| crystal | space group | case | functional | remark | highest stable charge [e] | lowest stable charge [e] |
|---|---|---|---|---|---|---|
| CuAu-ordered Ga0.5Al0.5As | No. 115 | gallium-site zirconium (ZrGa), ordered alloy | r²SCAN with HSE06 band edges | this method missed its lab check | 1 | 0.00 |